V2AlC (0001)/Ni3C (01-12) interface by r2SCAN+rVV10 -> work of separation per unit area 4.95 J/m2, shortest distance across the interface 2.23 Å, work function difference (film minus the substrate) 0.343 eV
Fm-3m MgS(100) on Ia-3 Dy2O3(110) by r2SCAN+rVV10 with HSE06 band edges (remark: 4f levels left out) -> valence-band edge of the film above that of the substrate 1.41 eV, conduction-band edge of the film above that of the substrate -0.248 eV